amorphous InGaZnO4 of low density (5.53 g/cm³), O atom (bonded to 1 In, 2 Ga and 1 Zn; 3.85 Å from the defect) at an O vacancy (charge +2; the missing O was bonded to 1 In and 2 Ga; nearest metals In at 2.3 Å, Ga at 2.5 Å, Zn at 2.9 Å, Ga at 3.1 Å and Ga at 3.5 Å)
functional: LAK on r2SCAN geometries
remark: such values missed their lab check; a learned potential made the glass
¹⁷O C_Q: 2.32 MHz